Simulation summary

Pd [No. 225], substitutional Cu atom (CuPd), 3.7% Cu doping / WC (remark: doubtful) / DOS within ~0.4 eV of E$_{F}$ 1.530 states/eV per atom